Simulation summary

With PET-OMat-S (machine-learned potential), we obtain for trigonal lithium lead silicide (Li<sub>18</sub>Pb<sub>5</sub>Si<sub>3</sub>) (P3m1) a volume of 18.2 Å³/atom.